| Formula | Space group | System | Functional | Remark | Result |
|---|---|---|---|---|---|
| orthorhombic Pt2NiAl3 | Fmmm, #69 | - | LAK | - | cell volume per atom 17 A^3/atom |
| monoclinic Y5Te7 | C2/m, #12 | - | MACE-MPA-0 (machine-learned potential) | - | softest optical mode frequency at q = 0 (negative if unstable) 19.79 cm^-1 |
| GdOF | Cmme | - | PBEsol+U | - | magnetic moment 0.0 μB/atom |
| monoclinic In2GaP2As | Cm, #8 | - | HSE06 | - | effective mass of electrons 0.08 m0 |
| trigonal VW4S6Se4 | P3m1, #156 | - | LDA | - | magnetic moment 0.0 μB/atom |
| Nb4W2CoNi | R-3m | +2% biaxial strain in the (0001) plane | optPBE-vdW | - | density of states within about 0.2 eV of the Fermi energy 0.906 states/eV per atom; spin polarisation near the Fermi level 16.53 %; largest local spin magnetic moment μ_spin 1.063 μB |
| trigonal SnIn4Se7 | P-3m1, #164 | - | HSE06 | doubtful: it includes the strain energy of another functional's geometry | ΔHf -0.5 eV atom⁻¹ |
| orthorhombic SrCdGeSe4 | Ama2, #40 | - | r2SCAN | - | cell volume per atom 28 A^3/atom |
| tetragonal RhNi6Au | P4/mmm, #123 | - | PET-OMat-S (machine-learned potential) | - | cell volume per atom 12 A^3/atom |
| monoclinic C2H4N2S2 | P2_1/c, #14 | - | LDA | doubtful | mh* (harmonic average over directions) 2.646 m0 |
| rhombohedral Mg2Hg2STe3 | R3m, #160 | - | SevenNet-l3i5 (machine-learned potential) | - | softest optical mode frequency at q = 0 (negative if unstable) 19.64 cm^-1 |
| monoclinic La3AgO6 | P2/m, #10 | - | evGW0@r²SCAN | - | calculated minimum direct band gap 3.013 eV |
| orthorhombic SnGaBO4 | Pnma, #62 | - | B3LYP | - | calculated minimum direct band gap 4.592 eV |
| Y2AuPd3 | P4mm | +1.5% uniaxial strain along [100] | PET-OMat-S (machine-learned potential) | - | cell volume per atom 20 A^3/atom |
| orthorhombic Mg5HgSTe5 | Pmm2, #25 | - | r2SCAN | - | ΔHf -1.0 eV atom⁻¹ |
| trigonal CsMgIrCl6 | P312, #149 | - | HSE06 | - | calculated minimum direct band gap 3.927 eV; median energy of optical excitations 10.75 eV |
| rhombohedral ordered Sn0.6Si0.4 | R-3m, #166 | at 1.5 GPa | PBEsol | - | cell volume per atom 28 A^3/atom |
| trigonal V2Re2Se5Te3 | P3m1, #156 | - | MACE-MPA-0 (machine-learned potential) | doubtful: it includes the strain energy of another functional's geometry | ΔHf -0.3 eV atom⁻¹ |
| trigonal lithium hexafluoromolybdate(IV) (Li2MoF6) | P312, #149 | - | PBEsol+SOC | - | magnetic moment 0.2 μB/atom |
| tetragonal Ti4W5 | I4/mmm, #139 | - | vdW-DF-cx | - | density of states within about 0.2 eV of the Fermi energy 1.265 states/eV per atom |
| tetragonal Ti4CuAl | P4/mmm, #123 | - | MACE-MPA-0 (machine-learned potential) | - | ΔHf -0.2 eV atom⁻¹ |
| trigonal InSiTe3 | P-31m, #162 | +3% shear strain between [11-20] and [1-100] | r²SCAN+D3(BJ) | - | absorption edge at α = 10 μm⁻¹ 1.588 eV; reflectance (589 nm) 37.62 %; index of refraction n for 589 nm light 3.954; 589 nm extinction coefficient 0.902; index of refraction n for 193 nm light 1.363; 193 nm extinction coefficient 2.602 |
| Ca2NF | Fd-3m | - | PBEsol | doubtful | mh* (harmonic average over directions) 2.930 m0 |
| orthorhombic BaSr2CaS4 | Cmmm, #65 | -3% biaxial strain in the (001) plane, other dimensions held | r2SCAN | - | calculated electronic band gap 2.5 eV |